When AuInNi2 (P4/mmm, #123) ((100) biaxial strain, ε∥ = +1.5%, ε⊥ = 0) is calculated with LAK, the near-Fermi-level density of states (DOS, window half-width ≈ 0.2 eV) is 0.313 states/eV per atom and the ⟨vF⟩ is 3.892 10⁵ m/s.

When Ga7AlTe3Se5 (P3m1) (+1.5% biaxial strain in the (0001) plane) is calculated with LDA (remark: doubtful: the gap is so narrow that the bands may be crossed or inverted), the theoretical energy gap is 0.1 eV.

When BaLi2O4Sn (I-42m, #121) is calculated with RPA@r2SCAN (remark: doubtful: it includes the strain energy of another functional's geometry), the ΔHf is -2.3 eV atom⁻¹.

We ran r²SCAN on MgPbSe2 (Pmc21, #26) and found that its CBM effective mass is 0.57 mₑ.